Simulation summary

[r2SCAN meta-GGA] HfSi₃C₄ in P3m1: average electron effective mass = 0.81 m_0